Calculated properties

Task: estimate the r2SCAN result for NbAuAl intermetallic (space group I4mm, No. 107).
Answer: calculated band gap 0.00 eV

Task: estimate the HSE06 result for AcHI2 (space group R3m, No. 160).
Answer: calculated band gap 4.37 eV

Task: estimate the r2SCAN result for ZnSn2 intermetallic (space group Fm-3m, No. 225).
Answer: calculated band gap 0.00 eV

Task: estimate the HSE06 result for La5C2Cl9 (space group P-1, No. 2).
Answer: calculated band gap 2.41 eV